With HSE06, we obtain for O3SbY [Pnma, No. 62] a calculated lowest direct bandgap of 3.84 eV and a calculated band-gap energy (incl. SOC) of 3.43 eV.
Calculations on Ag6SeTl [Cmcm, No. 63] with r2SCAN yield an intrinsic (phonon-limited) resistivity along the easy transport direction at 300 K of 9.75 μΩ-cm, a ratio of the largest to the smallest principal resistivity of 18.21, a phonon contribution to the resistivity at 77 K (Ziman formula, r2SCAN meta-GGA) of 3.06 μΩ-cm, a temperature coefficient of the phonon-limited resistivity at 300 K in r2SCAN of 0.343 % per K, a Drude momentum relaxation time at T = 300 K calculated with r²SCAN of 19.5 fs and a ħω_p (r²SCAN) of 4.17 eV.
Calculations on C6Na2Ni [P4/mmm, No. 123] with HSE06 yield an ε(0) of 7.7.
Calculations on Te5Se [C2/c] with r2SCAN yield an E_f of 0.03 eV atom⁻¹.
With r2SCAN+U, we obtain for calcite-type BFeO3 (temperature: 300, grain: 20) a 4-phonon to total scattering rate ratio τ_4ph⁻¹/τ_tot⁻¹ for heat-carrying modes (phonon BTE, r2SCAN+U, 300 K) of 3.7 % and a phonon mean free path at 50% cumulative lattice thermal conductivity at 300 K (BTE, r2SCAN+U) of 36.5 nm.
With r2SCAN+rVV10, we obtain for Ag3S4Ta(100) [I-42m, No. 121] an E_surf of 0.44 J/m².
Calculations on B2NSc2 [R-3m, No. 166] with r2SCAN yield an electrical resistivity of a square nanowire 8 nm wide at 300 K (r2SCAN) of 33.0 μΩ-cm and a density × phonon-limited electrical resistivity at 300 K of 70.2 μΩ cm g/cm³.
With r2SCAN, we obtain for Au2BeSe4Si [I222, No. 23] an average volume per atom of 23.6 Å3/atom.